Simulation summary

Q: What does DFT (r2SCAN) give for Ti2GaO [R3m] (remark: without LO-TO splitting)?
A: The highest Γ-point phonon frequency is 509 cm-1.

Task: estimate the DFT (PBEsol) result for CrMoNi8 [P4/m] (remark: without LO-TO splitting).
Answer: highest Γ-point phonon frequency 283 cm-1